Simulation summary

When an In atom (bonded to 5 O; 3.40 Å from the defect) at interstitial H (charge -1; as H on metal; nearest metals Zn at 1.8 Å, In at 2.0 Å, Ga at 2.8 Å, Ga at 3.1 Å and In at 3.2 Å) in a-InGaZnO₄ is calculated with HSE06 on r2SCAN geometries (remark: such values missed their lab check, which had only other elements; a learned potential made the glass; usually not the lowest form at this charge), the ¹¹⁵In quadrupolar coupling constant C_Q is 210 MHz.